| Compound | Symmetry | Case | Theory | Surface energy [J m-2] |
|---|---|---|---|---|
| Ni₂Ta₃Si (331) | Fd-3m, no. 227 | NM calculation | r²SCAN | 2.85 |
| PdZn₂₆O₂₇ (110) | I4/mmm, no. 139 | - | r²SCAN | 0.78 |